Formula, Space group, Case, Theory, Remark, Highest Γ-point phonon frequency [cm⁻¹]
Ge2 Se1 Te1, -, "sheet, biaxially strained in plane by +1.5%", PET-OMAD-S (machine-learned potential), without LO-TO splitting, 221
Cr1 Mg1 Mo1 O6, #8, -, MACE-MPA-0 (machine-learned potential), without LO-TO splitting, 884
Rh1 S2 Tl1, #160, -, BEEF-vdW, without LO-TO splitting, 295
Co2Ir4GaAl, P4/mmm, -, MACE-MPA-0 (machine-learned potential), without LO-TO splitting, 307
CrNiGe, P63/mmc, -, PET-OMat-S (machine-learned potential), not the ground state; without LO-TO splitting, 293
Pd2 Si1, #225, -, optB86b-vdW, without LO-TO splitting, 316
Br1 I2 Li3, #44, -, PET-OMat-S (machine-learned potential), without LO-TO splitting, 319
Cl6 Ga1 W1, #216, -, PBEsol, without LO-TO splitting, 389
SnPb5S3Te3, Cm, -, PET-OMat-S (machine-learned potential), without LO-TO splitting, 193
Cs1 Na2 Nb1 O4, #121, -, PET-MAD-S 1.6 (machine-learned potential), without LO-TO splitting, 780
Pb1 Pt10 Si1, #47, -, PET-MAD-S 1.6 (machine-learned potential), without LO-TO splitting, 207
Cu7 In1 Pt1, #44, -, MACE-MPA-0 (machine-learned potential), without LO-TO splitting, 205
InGaAlSb3, Cm, "+3% uniaxial strain along [001], other dimensions held", HSE06, without LO-TO splitting, 304
Mo1 N2 Ti1, #194, -, PET-OMat-S (machine-learned potential), without LO-TO splitting, 562
Hg2Zn2SSe3, R3m, -, Stillinger-Weber (force field), without LO-TO splitting, 418
C8H6N2S6, #14, -, r²SCAN+D3(BJ), without LO-TO splitting, 3169
Cu2 Fe1 Ni8, #12, -, EAM (force field), without LO-TO splitting, 298
Cd3 Mg3 S1 Se5, #8, -, MACE-MPA-0 (machine-learned potential), without LO-TO splitting, 291
Bi2 Mg1 Mn4 Pd8 Zn1, #12, -, PBEsol, without LO-TO splitting, 302
Ba1 O12 Sr3 Zr4, #111, -, SevenNet-l3i5 (machine-learned potential), without LO-TO splitting, 784
Au4 Sn1 Sr1, #216, -, PET-OMat-S (machine-learned potential), without LO-TO splitting, 168
Ca1 K1 O6 Ta2, #225, -, MACE-MPA-0 (machine-learned potential), without LO-TO splitting, 784
B2 Bi1 Ca1 O7 Sb1, #146, -, MACE-MPA-0 (machine-learned potential), without LO-TO splitting, 905
Cu1 S1 Sc1 Se1, #12, -, PET-OMAD-S (machine-learned potential), without LO-TO splitting, 312